DFT results

CsCl-type AuLu (r2SCAN structure) was studied in r2SCAN with spin–orbit coupling + Boltzmann transport with a constant mean free path (remark: not checked against measurements), where its transverse ordinary magnetoresistance Δρ/ρ_0 (three-axis mean, B × mean free path = 100 T·nm) equals 0.62 %, its transverse ordinary magnetoresistance Δρ/ρ_0 (three-axis mean, B × mean free path = 1000 T·nm) equals 20 %, its longitudinal orbital magnetoresistance Δρ/ρ at Bℓ = 100 T nm, averaged over three axes equals 0.13 % and its longitudinal orbital magnetoresistance Δρ/ρ at Bℓ = 1000 T nm, averaged over three axes equals 3.9 %.

gaseous PtBr was studied in PBE0-D3(BJ) (remark: spin-orbit coupling is treated only roughly), where its dipole moment μ equals 2.44 D, its HOMO level equals -7.05 eV, its calculated energy difference between the LUMO and the HOMO equals 2.71 eV, its ZPVE equals 1.6 kJ/mol, its standard molar entropy at 298 K equals 268 J/(mol K) and its harmonic frequency of the strongest IR band equals 276 1/cm.

the gas-phase ligand-exchange reaction TiF4 + SiH(CH3)3 → TiHF3 + SiF(CH3)3 was studied in transition-state theory with Eckart tunneling on PBE0-D3(BJ)//ωB97X-D3(BJ) (remark: not checked against measurements), where its log10 of the bimolecular rate constant in cm³/(molecule·s) at 100 °C (high-pressure limit) equals -26.5, its log10 of the bimolecular rate constant in cm³/(molecule·s) at 200 °C (high-pressure limit) equals -23.9, its log10 of the bimolecular rate constant in cm³/(molecule·s) at 300 °C (high-pressure limit) equals -22.1 and its log10 of the bimolecular rate constant in cm³/(molecule·s) at 400 °C (high-pressure limit) equals -20.9.

the reaction Pt(MeCp)(CH3)3* → Pt(MeCp)(CH2)(CH3)2* + H* on Pt(111) was studied in RPBE//rev-vdW-DF2 (remark: this method puts whole depositions too far uphill), where its reaction energy relative to isolated adsorbed species, without coadsorbate interactions equals -0.49 eV.

Within transition-state theory on rev-vdW-DF2//r2SCAN+rVV10, the reaction O-H* + Hf(OtBu)4 → O-Hf(OtBu)3* + tBuOH (Hf(OtBu)4 = tetrakis(tert-butoxo)hafnium) at a full inhibitor layer of bis(dimethylamino)dimethylsilane (bound by SiMe2(NMe2)2 + H* → SiC4H12N* + C2H7N; 2.1 per nm²), less one molecule per cell, on a-SiO2 (4.1 OH/nm²) (1.45 nm² cell, gas at 10 Pa) (remark: not checked against measurements; crowded by its periodic images; one patch of a glass that a learned potential made; the reference layer relaxed to a lower form; the slab has a lower form; with estimated vibrations) is found to have a log10 of the net rate per site in s⁻¹ at 150 °C, ignoring competing reactions of -3.1, a log10 of the net rate per site in s⁻¹ at 250 °C, ignoring competing reactions of -3.6 and a log10 of the net rate per site in s⁻¹ at 350 °C, ignoring competing reactions of -3.9.

Within ωB97X-D3(BJ), gaseous GeMeI3 (name: triiodo(methyl)germane) is found to have a zero-point energy E_ZP of 1.078 eV, a harmonic frequency of the softest vibrational mode of 65 1/cm and a highest harmonic frequency of 3184 1/cm.

the aqueous equilibrium [Ge(OH)4] + C6H6O2 ⇌ [Ge(C6H4O2)(OH)2(H2O)] + H2O (ligand, in any protonation state: catecholate) was studied in ωB97M-V/SMD//B3LYP-D4 with 12 explicit outer waters (remark: not checked against measurements, and ωB97M-V/SMD's mean absolute error on binding constants is 1.8 log units), where its log K value for the reaction at 25 °C equals 0.0 and its standard reaction Gibbs energy at 25 °C equals 0.1 kJ/mol.

Within HSE06, Er at the Cu position in cuprite (cuprous oxide) (remark: spin-orbit coupling matters here, and is left out; a less sure level; may be too deep; 4f levels left out) is found to have a charge-state transition level (0/+) referenced to the VBM of 1.55 eV and a charge-state transition level (0/+) under the CBM of 0.48 eV.

Within r²SCAN, an In atom (neighbours O at 2.08, 2.10, 2.13, 2.17 and 2.21 Å; nearest metal In at 3.23 Å; 4.84 Å from the defect) at an O vacancy (charge +1; the missing O was bonded to 2 In and 1 Zn; nearest metals In at 2.0 Å, Zn at 2.1 Å, In at 2.3 Å, In at 3.1 Å and Zn at 3.8 Å) in amorphous ternary oxide containing indium and zinc in a mole ratio of 1 to 1 (remark: a learned potential made the glass; it may ionize in a larger cell; this form is never the stable one in HSE06) is found to have a site-projected s spin magnetisation (PAW sphere) of 0.002 electrons, a spin-up minus spin-down p occupancy of the atom's PAW sphere of 0.001 electrons and a net spin of d character in the atom's projector augmented-wave sphere of 0.001 electrons.

Within rev-vdW-DF2, the reaction CH2CHCCH* + O* → CHCHCCH* + OH* on the Mo(110) surface (remark: this method missed its lab check) is found to have an activation barrier from reactants adsorbed at infinite separation of 1.40 eV.

The reaction [C2H5S]* + MoCl5 → Cl* + [C2H5S]MoCl4 at a full inhibitor layer of ethanethiol (bound by EtSH → C2H5S* + ½ H2; 6.1 per nm²) on clean tungsten (110) surface (1.48 nm² cell, gas at 10 Pa) was studied in transition-state theory on rev-vdW-DF2//r2SCAN+rVV10 (remark: not checked against measurements; each molecule is taken to wait as the bound ion; the adsorbed precursor is ionized, so this holds only at about one per cell; with estimated vibrations), where its Arrhenius activation energy for reaction from the adsorbed state (400 °C) equals 2.19 eV and its lg(k/s⁻¹) for the reaction starting from the adsorbed state, 400 °C equals -5.0.

H at the O position in wurtzite beryllium oxide (charge +1) was studied in PBEsol (partly with r2SCAN force constants) + T-matrix (remark: not checked against measurements; the defect's scattering is probably a little low; a weak resonance can come from the cell's size), where its phonon-scattering resonance frequency f_res equals 6.5 THz.

Within RPBE on rescaled r2SCAN geometries, a free-standing (111) nanofilm (thickness 1.42 nm) of cubic Ag (silver) [Fm-3m] (6 atomic layers) is found to have a Fermi-level DOS per atom of 0.302 states/(eV atom).

the gas-phase dissociative electron attachment e⁻ + GeF3Cl → GeF3 + Cl⁻ was studied in B2GP-PLYP-D3(BJ)//ωB97X-D3(BJ) (remark: not checked against measurements), where its thermochemical onset at 0 K equals 0.46 eV.

Within PBE0-D3(BJ)//ωB97X-D3(BJ), the gas-phase reaction Hf(CH3O)(MeCp)2(CH3) + C6H5OH → Hf(OC6H5)(MeCp)2(CH3) + CH3OH (second reactant: a molecular model of a phenolic hydroxyl; surface modeled: an oxidised carbon mask, or a resist) (remark: not checked against measurements) is found to have a ΔH_r(T = 298 K) of -18.8 kJ/mol.

Within detailed balance with unit sticking on RPBE//rev-vdW-DF2, CH2NH adsorbed on Ru(10-11) (remark: the same calculation in rev-vdW-DF2 missed its lab check on binding energies) is found to have a lg(k_des/s⁻¹) at T = 200 °C of 2.5, a lg(k_des/s⁻¹) at T = 300 °C of 5.2 and a lg(k_des/s⁻¹) at T = 400 °C of 7.0.

Mn at the Ti position in orthorhombic TiSi2 (titanium disilicide) [Fddd] (with a the shortest axis and c the longest) was studied in RPBE + defect scattering theory (remark: not checked against measurements; it's magnetic in only some functionals), where its average residual resistivity per at.% over crystal directions, dilute limit equals 16.8 μΩ cm per at.%.

Within r2SCAN-D4//ωB97X-D3(BJ), the gas-phase dissociative ionization e⁻ + SnOBr2 → SnOBr + Br⁺ + 2 e⁻ (remark: not checked against measurements) is found to have a thermochemical onset at 0 K of 14.22 eV.

Within LAK on r2SCAN geometries, SiGe (F-43m) with N replacing 3.12% of the Ge atoms (7.3×10²⁰ cm⁻³) (ordered alloy, periodic array of neutral dopants, at the undoped r2SCAN lattice, site symmetry 3m, no spin-orbit coupling) (remark: not checked against measurements) is found to have a ΔE on doping, lowest split VBM level (minority spin) of -0.071 eV, a minority-spin spectral weight of the lowest level of the split valence band edge of 60 %, a ΔE_VBM (doped − undoped, 2nd-lowest sublevel, minority spin) of -0.002 eV and a minority-spin spectral weight of the second-lowest VBM sublevel of 29 %.

BH2OCH(CH2N(CH3)2)(CH3) on Ni(111) was studied in rev-vdW-DF2, where its d(C–C) in the adsorbate equals 1.52 angstrom and its C-N bond length of the adsorbed species equals 1.49 angstrom.

Within HSE06, a missing germanium atom near the interface of pseudomorphic Si0.75Ge0.25 on Si(001) (0.7 Å into the Si0.75Ge0.25 from interface 1, at a site bonded to 4 Si) (remark: one site in one model; the defect moves or rebonds away from this site; this method missed its lab check) is found to have a vertical charge transition level above the Si0.75Ge0.25 VBM (charge -1 → -2) of 0.96 eV, a vertical charge transition level above the Si0.75Ge0.25 VBM (charge -2 → -1) of 0.47 eV and a configuration-coordinate difference ΔQ between the -1 and -2 charge states of 7.4 amu^½ Å.

Within HSE06, Mn on Hf's site in monoclinic HfO2 [P21/c] (charge 0, spin 3/2, about C1 symmetry, nucleus: O with 1 Mn at 2.03 Å and 3 Hf at 2.16 to 2.27 Å, 2.03 Å from the atom with the most spin) is found to have a site-projected net spin of p character (PAW sphere) of -0.029 electrons.

Within r2SCAN+rVV10, the coincidence interface of Ir(111) with Si-terminated 3C-SiC(111) (matched at 4:3 surface cells, rotated by 30°, SiC strained by 1.9% and 1.9%) (remark: not checked against measurements; an idealized interface) is found to have a W_cl inside Ir (interfacial Ir layer stays attached) of 5.08 J/m^2.

Mg on Ir's site at the top of the slip by 1/6[11-2] on (111) in Ir [Fm-3m] was studied in r²SCAN (remark: not checked against measurements), where its segregation energy at the site closest to the fault plane (negative = bound) equals -0.151 eV and its Δγ per 1% of sites (dilute random solution estimate) equals -7.8 mJ/m².

Within r2SCAN+rVV10, the etch step *AlF2 + HCl(g) → *AlF2-Cl + H (on 1 O) (HCl splitting its H-Cl bond) on amorphous Al2O3 with 7.2 F per nm² (at a site with one Al that starts bonded to F at 1.65, F at 1.72, O at 1.79 and O at 1.82 Å, 1.11 nm² cell) (remark: one patch of a glass that a learned potential made; one site of one small amorphous model; the surface is metastable, as it has a lower form) is found to have a d(Al–Cl) of the new bond in the product of 2.21 angstrom.

Within PBEsol + dilute-defect thermodynamics, Zr vacancy in ZrSi [Cmcm] (remark: not checked against measurements) is found to have an E_f,eff (low T, stoichiometric composition) of 2.43 eV.

Within LAK on r2SCAN geometries, an O atom (bonded to 3 In; 3.30 Å from the defect) at an O vacancy holding one H (charge -1; as H on metal; the missing O was bonded to 3 In; nearest metals In at 1.4 Å, In at 1.9 Å, In at 2.3 Å, In at 3.1 Å and In at 3.8 Å) in In2O3 (amorphous) (remark: such values missed their lab check; a learned potential made the glass; metals trap two of the electrons, and in HSE06 such forms are almost never as stable as charge +1) is found to have a ¹⁷O quadrupolar coupling constant C_Q of 4.49 MHz.

Within r2SCAN + Boltzmann transport with a constant mean free path, tetragonal IrZr2 [I4/mcm] (r2SCAN structure) (remark: this method missed its lab check; the lattice has imaginary phonons at 295 K in one or more functionals; the mean Hall coefficient's sign depends on the scattering that is assumed; the bands' parts of the mean Hall coefficient nearly cancel, so unequal scattering could change even its sign) is found to have an ordinary Hall coefficient for B ∥ a and ω_cτ ≪ 1 at 295 K (R_H < 0 for electrons) of -0.224 ×10⁻¹⁰ m³/C, an ordinary weak-field Hall coefficient at 295 K with the field along the c axis (negative for electron-like carriers) of -1.86 ×10⁻¹⁰ m³/C and a direction-averaged ordinary low-field Hall coefficient R_H at 295 K (negative for electrons) of -0.770 ×10⁻¹⁰ m³/C.

a Ga vacancy with added 3 H near the interface of amorphous HfO2 on amorphous InGa3Zn2O8 (3.0 Å into the amorphous InGa3Zn2O8 from interface 1) was studied in r²SCAN (remark: one site in one model; includes a wider rearrangement of the stack; not checked against measurements), where its interstitial-H binding energy (positive if bound) relative to 3 separate H_i 4.9 Å into amorphous InGa3Zn2O8, Fermi energy at the a-InGa3Zn2O8 gap center equals 0.32 eV and its E_B (bound if positive) relative to 3 separate interstitial H atoms at 4.9 Å in a-InGa3Zn2O8, for E_F = E_CBM(a-InGa3Zn2O8) equals 1.61 eV.

Within r2SCAN+rVV10, the reaction GeH4 → GeH3* + H* (opening one of the surface's Si-Si bonds) on Si(100)-(2×1) with two H per dimer, one on each dimer atom (1.18 nm² cell) (remark: this method missed its lab check on barriers) is found to have a barrier height measured from the adsorbed state of 2.34 eV and a TS energy relative to separated reactants of 2.15 eV.

Within HSE06 (relaxed in HSE06), oxygen interstitial (O_i) in amorphous In-Ga oxide with In:Ga = 3:1 (at a site where it rests at charge 0 as a peroxide ion, with O bonded to In at 2.11 Å, In at 2.13 Å, and O bonded to In at 2.12 Å, Ga at 2.14 Å, Fermi level at the conduction band minimum, against ½O2) (remark: a learned potential made the glass; not checked against measurements, and a related check on crystals missed; one site in one model) is found to have an E_f (q = -1) of 0.97 eV and an E_f (q = -2) of -0.23 eV.

An In atom (neighbours O at 2.01, 2.03, 2.17 and 2.54 Å; H at 1.82 Å; nearest metal Ga at 2.97 Å; 1.62 Å from the defect) at an O vacancy holding one H (charge 0; as H on metal; the missing O was bonded to 2 In, 1 Ga and 1 Zn; nearest metals In at 1.6 Å, Ga at 2.3 Å, Zn at 2.3 Å, In at 2.4 Å and Ga at 3.4 Å) in amorphous InGaZnO4 generated with a cooling rate of 3 K/ps was studied in LAK on r2SCAN geometries (remark: a learned potential made the glass; it may ionize in a larger cell; this form is never the stable one in HSE06), where its site-projected s spin magnetisation (PAW sphere) equals -0.003 electrons, its spin-up minus spin-down p occupancy of the atom's PAW sphere equals -0.001 electrons and its net spin of d character in the atom's projector augmented-wave sphere equals 0.008 electrons.